Simulation summary

bare α-Al2O3(0001), surface Al atom (bonded to 3 O, and to Cl of the adsorbate; 0.6 Å above the adsorbate-free surface's top heavy atom; one of 3 alike) beside reacted PCl3 (split into P (on O) and 3 × Cl (on Al)), coverage 0.73 per nm²
functional: r2SCAN ΔSCF on r2SCAN+rVV10 geometries
remark: its lab check passed, but had no case like this; other products may be lower
ΔBE(Al 2p3/2) vs. the substrate peak: 0.10 eV
Al 2p3/2 core-level shift excluding final-state screening, relative to the same line of the substrate: -0.17 eV
Al 2p3/2 final-state shift vs. the substrate line: 0.27 eV

clean NiAl(110), surface Al atom (bonded to 6 Ni and 2 Al, and to O of the adsorbate; 0.4 Å above the adsorbate-free surface's top heavy atom) beside intact adsorbed SiMe3(OMe), adsorption density 1.08 nm⁻²
functional: PBEsol ΔSCF on r2SCAN+rVV10 geometries
remark: its lab check passed, but had no case like this
ΔBE(Al 2p3/2) vs. the substrate peak: 0.45 eV